r²SCAN+rVV10 run on In3SbTe3 (I4132) finished: E_form = -0.22 eV atom⁻¹
r2SCAN meta-GGA run on K3GaTe3 (No. 14) finished: E_form = -1.06 eV atom⁻¹